DD-PBE0 on r²SCAN geometries gives an Rh atom dissolved interstitially in amorphous GeS₂ (net charge +1, Fermi energy at midgap, cell average over ground-state sites) (remark: not checked against measurements; a learned potential made the glass; the guest binds to a flaw of the glass in some cells; the glass settled further in some cells) an E_sol vs. isolated Rh atom of -4.67 eV.

PBE0-D3(BJ) on r²SCAN+rVV10 geometries gives one Ar atom in amorphous La₂Si₂O₇ network (lowest-energy interstitial site of one cell, centre 2.63 Å from the nearest pristine host atom, shortest contact with the host Ar···O 2.80 Å) (remark: not checked against measurements; a learned potential made the glass) a solution energy E_sol (gas-phase reference, negative = bound) of 0.19 eV.

PBEsol on r²SCAN geometries predicts that the Auᵢ defect in MoC [No. 187] (remark: not checked against measurements; it pushes an atom of C off its site) has a solution energy of Au relative to bulk Au of 11.15 eV.

RPBE on r²SCAN geometries predicts that the Ni_Si defect in RuSi [No. 221] (Δμi ≤ 0 and vacancy E_f ≥ 0 as the only bounds on the rich limits, no limits from other compounds) (remark: not checked against measurements; may not be converged with the cell's size) has a defect formation energy of dissolved Ni, Ru-rich chemical potentials, bulk Ni reference of 0.41 eV and a defect formation energy of dissolved Ni, Si-rich chemical potentials, bulk Ni reference of 0.88 eV.